silver vanadium phosphorus oxide (Ag$_2$VO$_2$(PO$_4$)) in #12, hole-type charge carriers by HSE06 + SOC (remark: The holes are so heavy that they may hop rather than move in bands, which the calculation assumes) -> Seebeck coefficient at 900 K and a carrier concentration of 1e+18 cm⁻³ 819 μV/K, Seebeck coefficient at 900 K and a carrier concentration of 1e+19 cm⁻³ 621 μV/K, Seebeck coefficient at 900 K and a carrier concentration of 1e+20 cm⁻³ 422 μV/K, Seebeck coefficient at 900 K and a carrier concentration of 1e+21 cm⁻³ 224 μV/K
NaAu(SO4)2 in P21/c, holes by HSE06 + SOC (remark: The holes are so heavy that they may hop rather than move in bands, which the calculation assumes) -> Seebeck coefficient at 900 K and a carrier concentration of 1e+18 cm⁻³ 842 μV/K, Seebeck coefficient at 900 K and a carrier concentration of 1e+19 cm⁻³ 644 μV/K, Seebeck coefficient at 900 K and a carrier concentration of 1e+20 cm⁻³ 446 μV/K, Seebeck coefficient at 900 K and a carrier concentration of 1e+21 cm⁻³ 248 μV/K